DFT results

Calculations on the reaction O-[C3H9Si]* + Y(MeCp)3 → O-Y(MeCp)2* + [C3H9Si]MeCp (Y(MeCp)3 = tris(methylcyclopentadienyl)yttrium) at a full inhibitor layer of (dimethylamino)trimethylsilane (bound by SiMe3(NMe2) + H* → SiC3H9* + C2H7N; 2.5 per nm²), less one molecule per cell, on amorphous HfO2 with 6.7 OH per nm² (1.19 nm² cell, gas at 10 Pa) with transition-state theory on optB88-vdW//r2SCAN+rVV10 (remark: not checked against measurements; a higher saddle may lie on the way; a spectator ligand has slipped on or left its metal; one patch of a glass that a learned potential made; with estimated vibrations) yield a log10 of the rate constant of the reaction from the adsorbed state in s⁻¹ (250 °C) of -22.0.